DFT results

crystal, space group, system, theory, remark, result
BaNi₄O₈, R-3m, "Ni-site Bi (Bi(Ni)) (site 1 of 2), 25% Bi", AM05+U, -, D(E) averaged from about 0.4 eV below to about 0.4 eV above E_F 0.055 states/eV per atom; spin polarization near E_F 99.89 %; net spin magnetic moment per cell 3 Bohr magnetons; maximum local spin moment 1.061 Bohr magnetons
CrAl₃, I4/mmm, "Cr-site Mn (Mn(Cr)), 1 in 8", r2SCAN+rVV10, -, D(E) averaged from about 0.4 eV below to about 0.4 eV above E_F 0.256 states/eV per atom; net spin magnetic moment per cell 0.005 Bohr magnetons; maximum local spin moment 3.118 Bohr magnetons
NbNi5, F-43m, -, r²SCAN, -, D(E) averaged from about 0.4 eV below to about 0.4 eV above E_F 0.889 states/eV per atom
Ta2NbSi3C6, P3m1, "Ge substituting for C (site 6 of 6), 1 in 24", r²SCAN, -, D(E) averaged from about 0.4 eV below to about 0.4 eV above E_F 0.207 states/eV per atom
Hf4AuC2S, P-6m2, -, r2SCAN+SOC, -, D(E) averaged from about 0.4 eV below to about 0.4 eV above E_F 0.409 states/eV per atom
Y₂IrAuC, P4/mmm, -, r2SCAN+SOC, -, D(E) averaged from about 0.4 eV below to about 0.4 eV above E_F 0.326 states/eV per atom
Y₆SbP₂S₃, P-1, -, r2SCAN+D3(BJ), -, D(E) averaged from about 0.4 eV below to about 0.4 eV above E_F 0.302 states/eV per atom
Mg₂Ir₂Si, C2/m, -, GGA-PBEsol, -, D(E) averaged from about 0.4 eV below to about 0.4 eV above E_F 0.419 states/eV per atom
IrPd₂Zn₅, I4/mmm, "neutral Pd antisite on the Ir site (Pd(Ir)), 32-atom cell", r²SCAN, -, D(E) averaged from about 0.4 eV below to about 0.4 eV above E_F 0.273 states/eV per atom
BaPt₂Au₃, P6/mmm, "neutral Ba vacancy (V(Ba)), 36-atom cell", r²SCAN, -, D(E) averaged from about 0.4 eV below to about 0.4 eV above E_F 0.449 states/eV per atom
Cu₃Al, C2/m, -, r²SCAN, "doubtful: the k-mesh, or the interpolation on it, may be too coarse", D(E) averaged from about 0.4 eV below to about 0.4 eV above E_F 0.259 states/eV per atom
ZrTiAu₆, C2/m, -, LDA, -, D(E) averaged from about 0.4 eV below to about 0.4 eV above E_F 0.634 states/eV per atom
CaV₃Sb₄, Fmmm, "Sb-site Sn (Sn(Sb)) (6-fold site), 1 in 16", optPBE-vdW, -, D(E) averaged from about 0.4 eV below to about 0.4 eV above E_F 0.774 states/eV per atom
zirconium monofluoride, P4₂/mmc, -, GGA-PBEsol, -, D(E) averaged from about 0.4 eV below to about 0.4 eV above E_F 0.754 states/eV per atom
Y₃Ag₂Al, C2/m, -, GGA-PBEsol, -, "D(E) averaged from about 0.4 eV below to about 0.4 eV above E_F 0.808 states/eV per atom; Voigt–Reuss–Hill shear modulus 28.81 GPa; VRH-averaged elastic modulus E 76.39 GPa; Poisson's ratio (Voigt–Reuss–Hill average) 0.326; speed of sound (longitudinal, polycrystalline) 4.269 km/s; speed of sound (shear waves, polycrystal) 2.171 km/s"
Ba₂CuO₃, Immm, -, r2SCAN+D4, -, D(E) averaged from about 0.4 eV below to about 0.4 eV above E_F 0.124 states/eV per atom
TiCu₆Al, Pmm2, "Al-site Ga (Ga(Al)), 1 in 4", GGA-PBEsol, -, D(E) averaged from about 0.4 eV below to about 0.4 eV above E_F 0.472 states/eV per atom
TaW₆Al, P4/mmm, -, TASK, -, D(E) averaged from about 0.4 eV below to about 0.4 eV above E_F 0.624 states/eV per atom
TiRuAl₅, P4/mmm, "Ru-site Au (Au(Ru)), 1 in 4", GGA-PBEsol, -, D(E) averaged from about 0.4 eV below to about 0.4 eV above E_F 0.440 states/eV per atom
Sc₂AsTe, R-3m, "Te-site Cl (Cl(Te)), 1 in 7", HISS, -, D(E) averaged from about 0.4 eV below to about 0.4 eV above E_F 0.362 states/eV per atom
Zr₂Ag, I4/mmm, "Ag-site Au (Au(Ag)), 1 in 9", GGA-PBEsol, -, D(E) averaged from about 0.4 eV below to about 0.4 eV above E_F 0.768 states/eV per atom
SrCaGaSi, Amm2, "neutral Si antisite on the Ga site (Si(Ga)), 28-atom cell", HSE, -, D(E) averaged from about 0.4 eV below to about 0.4 eV above E_F 0.264 states/eV per atom
Sr2Ir3AgGe4, C222, "neutral Ir vacancy (4-fold site), 30-atom cell", rev-vdW-DF2, -, D(E) averaged from about 0.4 eV below to about 0.4 eV above E_F 0.570 states/eV per atom
nickel selenide, P-3m1, "neutral Ni vacancy (V(Ni)), 36-atom cell", rVV10, -, D(E) averaged from about 0.4 eV below to about 0.4 eV above E_F 0.940 states/eV per atom